An O atom (bonded to 1 In and 2 Ga; to 1 In, 2 Ga and 1 Zn without the defect; 2.42 Å from the defect) at an O vacancy (charge +2; the missing O was bonded to 1 In, 1 Ga and 1 Zn; nearest metals Ga at 2.4 Å, In at 2.5 Å, Zn at 2.6 Å, Ga at 2.8 Å and Zn at 3.3 Å) in amorphous InGaZnO4 of low density (5.24 g/cm³) was studied in HSE06 on r²SCAN geometries (remark: such values missed their lab check; a learned potential made the glass), where its C_Q (e²qQ/h) of ¹⁷O equals 5.02 MHz.
The beryllium–vacancy complex (Be_Al–V_As) in B3 aluminium arsenide (ground-state structure at each charge state q) was studied in DD-r²SCAN (remark: not checked against measurements), where its minimum principal component of the elastic dipole tensor for q = 0 (positive = expansive) equals -13.6 eV, its middle principal value of the elastic dipole tensor Pij at q = 0 (positive = expands the crystal) equals -13.6 eV and its elastic dipole tensor, max. principal value (q = 0, > 0 for expansion) equals -3.7 eV.
Within r²SCAN+rVV10, the etch step (*Ge)GeHCl2 → *GeH + GeCl2(g) (GeCl2 leaving) on Ge(111) surface with each topmost Ge atom bonded to one H atom (A_cell = 1.25 nm²) is found to have a Ge-H distance at the transition state (a bond that the reaction forms) of 2.01 Å, a scissile Ge–H bond length in the transition structure of 1.71 Å, a scissile Ge–Ge bond length in the transition-state geometry of 2.55 Å and a TS imag. freq. (lower limit) of 246 cm^-1.
Within PBEsol on HSE06 geometries, the nitrogen–nitrogen complex (N_O–N_O) in cubic yttrium(III) oxide (charge +3, spin 1/2, about C1 symmetry, nucleus: N with 1 N at 1.18 Å and 3 Y at 2.42 to 2.95 Å, part of the defect and with the most spin) is found to have a ¹⁴N Fermi contact hyperfine constant of 3.70 MHz, a ¹⁴N dipolar HFCC A_dip (A∥ = A_iso + 2A_dip) of 21.3 MHz, a ¹⁴N quadrupole coupling constant e²qQ/h of 4.76 MHz and a Voronoi spin population of the atom of 0.410 electrons.
Within PBEsol + non-self-consistent spin-orbit coupling on rescaled r²SCAN geometries, a freestanding [101̄0]-oriented nanowire, 0.97 nm in diameter, of tantalum disilicide [No. 180] (42-atom Ta₁₄Si₂₈ repeat unit, axial transport at 300 K) (remark: not checked against measurements; partly reconstructed from the ideal cut) is found to have a G_ball of 2.55 G₀, a ballistic electrical conductance divided by cross-section area of 0.271 ×10¹⁵ S/m², a ratio of ballistic conductance per cross-sectional area to that of the bulk of 0.756 and a σ/σ_bulk in the constant relaxation time approximation with τ = τ_bulk of 0.441.
Within r2SCAN, a normal Al-O bond in the near-interface region of Al₂O₃ on cation-terminated In₀.₅Ga₀.₅As(001) (1.3 Å into the amorphous Al2O3 from interface 1, the upper cation-terminated (001) face of In0.5Ga0.5As against Al2O3, total charge 0, reaction: among the atoms of Al-O + HCl, a step that breaks In-Cl, O-Al, Al-O and O-H and forms As-In, O-H, Al-O and Al-Cl) (remark: one path at one site in one model; an end point may not be fully relaxed; not checked against measurements) is found to have an IS energy referenced to the separated reactants, neutral site and gas-phase HCl of -0.68 eV.
Within B3LYP-D4/C-PCM, the third intermediate in the aqueous cleavage of the Si-N bond of Si(OSiH3)2(NH2)-NHSiH3 (a cluster model of silicon oxynitride) by water (helped by NH3) (3 further explicit waters, etchant at 1 mol/L, associative path; at this point: adduct) is found to have a Si–N distance to the leaving group of 1.739 Å.
A Si atom (bonded to 3 H and N; one of 3 alike) of intact adsorbed trisilylamine on clean anatase TiO₂(101) surface (adsorption density 0.86 nm⁻²) was studied in HSE06 ΔSCF on r²SCAN+rVV10 geometries (remark: its lab check passed, but had no case like this; at best metastable, as a reacted form is lower), where its Si 2p3/2 core-level binding energy (CLBE, from the surface's pre-adsorption vacuum level, aligned to one measured peak) equals 106.92 eV.
Within rev-vdW-DF2//r²SCAN+rVV10, the reaction O-H* + O-TiCl3* → (O)2TiCl2* + HCl (later ligand exchange; following O-H* + TiCl4 → O-TiCl3* + HCl; the grafted Ti is bonded to two O and one OH of the surface) on hydroxylated monoclinic HfO₂ (001) with a bridging OH density of 7.6 nm⁻² (A_cell = 1.06 nm²) (remark: not checked against measurements) is found to have a reaction energy to the separated products of 1.97 eV and a best-site reaction energy to the separated products of 0.79 eV.
Within ωB97X-D3(BJ), the transition state of the gas-phase ligand exchange TiHF3 + SiH4 → TiH2F2 + SiH3F (singlet path) is found to have a Si···F separation in the nascent bond of 1.83 Å and a Mayer bond order of the incipient Si···F bond of 0.57.
An In atom (bonded to 6 O; 3.31 Å from the defect) at interstitial H (charge -1; as a hydroxyl; nearest metals In at 2.5 Å, In at 2.5 Å, In at 2.8 Å, In at 3.0 Å and In at 3.3 Å) in a-In-Ga-O (cation ratio In:Ga = 3:1) was studied in HSE06 on r²SCAN geometries (remark: such values missed their lab check, which had only other elements; a learned potential made the glass; it may ionize in a larger cell; metals trap two of the electrons, and in HSE06 such forms are almost never as stable as charge +1; includes a lasting rearrangement of the glass), where its nuclear quadrupole interaction constant C_Q(¹¹⁵In) equals 168 MHz.
Within HSE06, the nitrogen–zinc complex (N_O–Zn_Ga) in β-gallia [No. 12] (charge +2, spin 1, on the Ga site with 4 O at a mean 1.84 Å and the O site with 3 Ga at a mean 1.91 Å, about C1 symmetry, nucleus: N with 1 O at 1.27 Å and 1 Zn at 2.20 Å, part of the defect and with the most spin) (remark: the ground state is unsure) is found to have a p-orbital spin population in the atom's PAW sphere of 0.909 electrons.
Within r2SCAN, Ga at the Σ11 (113)[11̄0] symmetric tilt grain boundary of fcc Al (Al substitutional site, 2.5 Å off the boundary plane, 1 solute/0.93 nm²) (remark: this method missed its lab check) is found to have a segregation energy relative to a substitutional site in bulk Al (negative = favorable segregation) of -0.02 eV.
Within r²SCAN+rVV10//rev-vdW-DF2, CH₃ adsorbed on the Rh (100) facet (remark: the same calculation in rev-vdW-DF2 missed its lab check) is found to have an energy of adsorption (negative = exothermic) of -2.20 eV and a ΔEf [CH₄(g)/H₂(g) reference] of 0.15 eV.
the aqueous cleavage of the Si-N bond of Si(OH)3-NHSiH3 (a cluster model of silicon nitride) by HF (1 further explicit water, etchant at 1 mol/L, associative path) was studied in ωB97M-V/SMD//B3LYP-D4 (remark: this method missed its lab check; the change with temperature is unreliable; ωB97M-V's Si-N barriers are far below those from measured etch rates), where its Gibbs free energy of activation ΔG‡ at 80 °C for the greatest climb from the reactants or any previously reached minimum equals 70.9 kJ mol⁻¹ and its log10 of the reaction rate per bond in 1/s from the Eyring equation at 80 °C with 1 M etchant equals 2.4.
An O atom (neighbours Zn at 1.96 Å (which has 4 O), Zn at 2.01 Å (4 O), Zn at 2.12 Å (5 O), In at 2.13 Å (5 O)) in a-In-Zn-O (cation ratio In:Zn = 1:3) (sample 7, generated by quenching, no defect introduced, smeared by 1 eV, energy axis anchored to the peak position measured for ZnO) was studied in LAK with a full core hole on r²SCAN geometries (remark: such values missed their lab check; a learned potential made the glass), where its O K-edge absorption threshold (taken at a cross-section of 0.25 Mb) equals 531.69 eV, its normalized first moment of the O K-edge XAS spectrum over 528–548 eV equals 538.21 eV, its oxygen K-edge absorption peak energy (1st of 2 peaks) equals 535.4 eV and its energy of the 2nd of 2 maxima in the oxygen K-edge X-ray absorption spectrum equals 544.3 eV.
Within PBEsol on HSE06 geometries, antisite phosphorus on the gallium sublattice (P_Ga) in zincblende gallium(III) phosphide [No. 216] (charge +1, spin 1/2, about C3v symmetry, nucleus: P with 1 P at 2.25 Å and 3 Ga at 2.39 to 2.43 Å, 3.92 Å from the atom with the most spin, mean of 3 alike) is found to have a Voronoi spin population of the atom of 0.066 electrons.
RhCl(CO)₂ adsorbed on Si-terminated MnP-type RhSi(011) (axes b < a < c) precovered with 7.6 Cl per nm² (slab cell with a surface area of 1.58 nm²) was studied in rev-vdW-DF2 (remark: the layer rearranges into a higher form than its reference, and a lower one may exist; an adsorbed state may be short-lived), where its net adsorbate charge (Bader partitioning of the electron density) equals -1.17 e, its work function shift upon adsorption equals 0.04 eV and its harmonic ν_max of the adsorbate equals 1917 cm^-1.
Within r2SCAN, a Zn atom (neighbours O at 1.93, 1.98, 2.02 and 2.40 Å; nearest metal Zn at 2.98 Å; 2.41 Å from the defect) at interstitial H (charge +1; as a hydroxyl; nearest metals Zn at 2.3 Å, Zn at 2.4 Å, Zn at 2.5 Å, Zn at 2.6 Å and Zn at 3.1 Å) in a-In-Zn-O (cation ratio In:Zn = 1:5) (remark: such values missed their lab check; a learned potential made the glass) is found to have a ⁶⁷Zn NMR quadrupolar coupling parameter C_Q of 31.7 MHz and a ηQ of 0.65.
One Ar atom in amorphous phase of GeO₂ (most stable site in a single supercell, center 3.15 Å from the nearest unperturbed host atom, shortest guest–host distance d(Ar–O) = 3.17 Å) was studied in r²SCAN+rVV10 (remark: not checked against measurements; a learned potential made the glass), where its ΔE_sol (free gas → dissolved state, negative if exothermic) equals -0.24 eV and its vibrational zero-point contribution to the solution energy E_sol equals 0.01 eV.
Within TASK, a P-site vacancy with F added, near the interface of pseudomorphic In₀.₅Ga₀.₅As on InP(001) (2.3 angstroms inside the InP from interface 1) (remark: one site in one model; one charge is only metastable; includes a wider rearrangement of the stack; the same calculation in HSE06 missed its lab check) is found to have a Fermi level position above the In₀.₅Ga₀.₅As VBM where the stable charge state changes between +1 and 0 of -0.10 eV.
Within PBEsol, the band of the Si-O stretch of O bonded to Al and Si (mixed with the Al-O stretch of O bonded to Al and Si; one mode per cell) at the reacting site after the step Al-O-H* + HfCl4 → Al-O-HfCl3* + HCl (earlier: AlMe3 monomer binds at O-H and loses Me as CH4, then H2O replaces the grafted group's Me with OH, releasing CH4 (twice)) on hydroxylated (101) face of α-cristobalite SiO₂ with 4.9 OH nm⁻² present as single silanols (1.6 nm² per periodic cell) (remark: not checked against measurements; the product may have lower forms) is found to have an infrared band strength per cell for out-of-plane polarisation of 130 km/mol.
Within optB88-vdW//rev-vdW-DF2, AlH₃I adsorbate on Al/Cu-terminated θ-phase CuAl₂(101) (remark: the same calculation in rev-vdW-DF2 missed its lab check) is found to have a ΔEf (vs. Al(s), HI(g), H₂(g)) of -1.77 eV.
a rearranged form of bare monoclinic ZrO2(001), after replacing 2.8 O per nm² by S (1.07 nm² cell) was studied in HSE06//r²SCAN+rVV10, where its surface-modification-induced change in vacuum level relative to the electrostatic potential at the slab center equals 0.52 eV.
Within ωB97X-D3(BJ), the reactant complex of the gas-phase ligand exchange Co(tmeda)Cl2 + SiH2I2 → Co(tmeda)ClI + SiH2ClI (quartet; tmeda: tetramethylethylenediamine) is found to have a Si–Cl distance (bond formed in the reaction) of 3.26 Å and a Mayer bond index of the Si-Cl bond that the reaction creates of 0.08.
one Se atom on free-standing single-layer 1H-MoS₂ bearing one top-face O-for-S substitution was studied in r²SCAN+rVV10 (remark: r2SCAN+rVV10 missed the one such barrier measured; bonds of the sheet break open; new bonds form within the sheet), where its transition-state energy for permeation relative to the free atom equals 5.79 eV and its energy relative to an adatom on the pristine sheet, at the transition state for passing through equals 7.29 eV.
an intermediate of the gas-phase silylation Ir(EtCp)(CO)2 + SiH4 → Ir(SiH3)(CO)2 + EtCpH (singlet, whose only reacting bonds are the old Ir-C and the new Ir-Si; EtCpH: 1-ethylcyclopentadiene) was studied in r²SCAN-D4//ωB97X-D3(BJ) (remark: not checked against measurements), where its enthalpy at 298 K with respect to the infinitely separated reactants equals -2.0 kJ mol⁻¹.
The zinc–vacancy complex (Zn_Al–V_O) in α-aluminium oxide (defect charge +2, electron spin 1/2, point symmetry ~C1) was studied in r²SCAN on HSE06 geometries, where its sum of Al atomic spin populations equals -0.01 electrons, its sum of O atomic spin populations equals 0.88 electrons and its sum of Zn atomic spin populations equals 0.13 electrons.
An In atom (bonded to 5 O; 2.50 Å from the defect) at an O vacancy holding two H (charge 0; as two H on metals; the missing O was bonded to 3 In; nearest metals In at 1.8 Å, In at 2.3 Å, In at 2.4 Å, In at 3.1 Å and In at 3.3 Å) in a-In-Zn-O (cation ratio In:Zn = 5:1) was studied in r2SCAN (remark: not checked against measurements; a learned potential made the glass; with the core hole its sign may differ), where its initial-state In 1s core-level binding energy shift relative to the In average in the defect-free film equals -0.10 eV and its initial-state indium 1s core-electron binding energy minus that of the same atom without the defect equals 0.12 eV.
An ordered alloy with osmium at a site fraction x = 1/16 on the copper sublattice of copper [No. 225] (Cu₁₅Os, no net charge, symmetry Im-3m, stretched along [110], other stresses zero) was studied in r2SCAN (remark: run without spin, though a magnetic state lies lower at the highest stress), where its E_strain at tensile strain ε = 10% equals 26.4 meV per atom.
Within LC-ωPBE-D3(BJ)/SMD//B3LYP-D4, the aqueous cleavage of the Ga-O bond of Ga(OH)2(H2O)-OGa(OH)2(H2O) (a cluster model of Ga2O3) by acetic acid (3 further explicit waters, etchant at 1 mol/L, a path on which the metal first binds the new group) (remark: this method missed its lab check; the metal has fewer neighbors than in many solids, so may react far more easily than its film; the metal may hold too few waters; ωB97M-V's barriers on metals are below measured ones; forms with a further bridge, which can be much lower, were left out) is found to have a log10 of the reaction rate per bond in 1/s from the Eyring equation at 25 °C with 1 M etchant of 4.9.
The magnesium–vacancy complex (Mg_Cu–V_O) in cuprite dicopper oxide (charge -1, atom: Mg with 4 O at 1.90 to 2.06 Å, part of the defect) was studied in r2SCAN, where its ground-state q_Bader(Mg) equals 1.66 e.